Simulation summary

| crystal | symmetry | theory | result |
|---|---|---|---|
| BaTiNb2O8 | C2/m | r²SCAN | pressure derivative of the band gap 17.6 meV/GPa; theoretical bandgap volume deformation potential α_V -0.59 eV; theoretical volume deformation potential of the minimum direct band gap -2.48 eV; K 33.7 GPa |
| YOF | Pnma | r²SCAN | pressure derivative of the band gap 21.1 meV/GPa; theoretical bandgap volume deformation potential α_V -3.17 eV; K 151 GPa |
| olivine MgNiSiO4 | - | r2SCAN+U | pressure derivative of the band gap 11.0 meV/GPa; theoretical bandgap volume deformation potential α_V -1.61 eV; theoretical volume deformation potential of the minimum direct band gap -1.99 eV; relative change in magnetic moment per unit volumetric strain, (dM/M)/(dV/V) 0.04; K 147 GPa |
| K2Cr2HAsO10 | P3221 | r²SCAN | pressure derivative of the band gap 4.2 meV/GPa; theoretical bandgap volume deformation potential α_V -0.11 eV; theoretical volume deformation potential of the minimum direct band gap -0.07 eV; K 26.1 GPa |